| Crystal | Space group | Method | Remark | Formation energy [eV/atom] |
|---|---|---|---|---|
| BaCaZn2Sn2 | P-3m1 | HSE | doubtful: it includes the strain energy of another functional's geometry | -0.56 |